[optB88-vdW//rev-vdW-DF2] CHCCHC(ads) → 2 CHC(ads) on Ru(10-11) (remark: the same calculation in rev-vdW-DF2 missed its lab check): energy barrier for the surface reaction from the adsorbed initial state = 0.94 eV
[rev-vdW-DF2] the reaction CCHN* → CHC* + N* on Al/Ni-terminated NiAl(110) (remark: this method missed its lab check): energy barrier for the surface reaction from the adsorbed initial state = 1.32 eV
[RPBE//rev-vdW-DF2] elementary step Al(CH3)2Cl2* + * → Al(CH3)2Cl* + Cl* on θ-CuAl2(001) with Al termination: energy barrier for the surface reaction from the adsorbed initial state = 0.14 eV
[RPBE//rev-vdW-DF2] dissociation of adsorbed CH3CO into adsorbed CH3C and adsorbed O on the Ru/Si-terminated (110) surface of CsCl-type RuSi: energy barrier for the surface reaction from the adsorbed initial state = 1.51 eV
[optB88-vdW//rev-vdW-DF2] reaction Ir(cyclo[C(CHCH3)CHCHCHCH])* → Ir* + cyclo[C(CHCH3)CHCHCHCH]* on Ir(111) precovered with 5.8 O per nm², 1.03 nm² of surface per periodic cell (remark: the same calculation in rev-vdW-DF2 missed its lab check on clean surfaces' barriers; the path may rise further; only an estimate, as no saddle converged): energy barrier for the surface reaction from the adsorbed initial state = 1.77 eV, reverse reaction barrier with respect to separately adsorbed products = 2.00 eV
[rev-vdW-DF2] SiCl2CH2CHCH2* → CH2CHCH2* + SiCl2* on Si-terminated CoSi2(111) (remark: this method missed its lab check): energy barrier for the surface reaction from the adsorbed initial state = 0.61 eV
[RPBE//rev-vdW-DF2] CH3C(CH2)CH3* → CH3C(CH2)CH2* + H* on Al/Rh-terminated RhAl(110) (remark: the reactant is unbound in this method, so this means little): energy barrier for the surface reaction from the adsorbed initial state = 0.86 eV
[optB88-vdW//rev-vdW-DF2] breakup of surface-bound SiH2I into surface-bound SiH2 and I fragments on (021)-oriented, Si-terminated C49 TiSi2 (crystal axes chosen so that a < c < b) (remark: the same calculation in rev-vdW-DF2 missed its lab check): energy barrier for the surface reaction from the adsorbed initial state = 0.45 eV
[rev-vdW-DF2] dissociation of adsorbed CNH to adsorbed NH and C on the Rh(111) surface with atomic carbon preadsorbed at a coverage of 4.0 nm⁻², 1.01 nm² of surface per periodic cell (remark: this method missed its lab check on clean surfaces' barriers; the barrier may be too high, as the path starts above the reactants' lowest state; the layer rearranges into a higher form than its reference, and a lower one may exist): energy barrier for the surface reaction from the adsorbed initial state = 1.92 eV, coverage-induced shift of the transition-state energy from its clean-surface value, both relative to the gas phase = 0.77 eV
[optB88-vdW//rev-vdW-DF2] Mo(C6H6)(CO)* → Mo(CO)* + C6H6* on Mo(110) (remark: the same calculation in rev-vdW-DF2 missed its lab check; close to its periodic image, so may depend on the cell's size): energy barrier for the surface reaction from the adsorbed initial state = 0.68 eV
[RPBE//rev-vdW-DF2] the reaction W((CH3)3CN)(N(CH3)2)* → W(N(CH3)2)* + (CH3)3CN* on Si-terminated tetragonal WSi2(112): energy barrier for the surface reaction from the adsorbed initial state = 1.96 eV
[r2SCAN+rVV10//rev-vdW-DF2] the reaction AlCl4* → AlCl3* + Cl* on Al-terminated Al3Ti(110) (remark: the same calculation in rev-vdW-DF2 missed its lab check): energy barrier for the surface reaction from the adsorbed initial state = 0.02 eV
[optB88-vdW//rev-vdW-DF2] the reaction SiI2(CH3)2* → SiI(CH3)2* + I* on Cu(111) (remark: the same calculation in rev-vdW-DF2 missed its lab check): energy barrier for the surface reaction from the adsorbed initial state = 0.48 eV, apparent activation barrier, referenced to the gas-phase reactant = -0.37 eV
[r2SCAN+rVV10//rev-vdW-DF2] the reaction Al(CH3)2BrCl* → Al(CH3)2Cl* + Br* on Al-terminated γ-TiAl(110) (remark: the same calculation in rev-vdW-DF2 missed its lab check; the slab's lower magnetic state isn't used): energy barrier for the surface reaction from the adsorbed initial state = 0.56 eV
[optB88-vdW//rev-vdW-DF2] reaction Al(acac)* → Al* + acac* on Al/Sc-terminated Al3Sc(111), acac: acetylacetonate (remark: the same calculation in rev-vdW-DF2 missed its lab check; DFT didn't follow the whole path): energy barrier for the surface reaction from the adsorbed initial state = 0.73 eV
[rev-vdW-DF2] elementary step SiH2* + * → SiH* + H* on Ni(111) (remark: this method missed its lab check): energy barrier for the surface reaction from the adsorbed initial state = 0.00 eV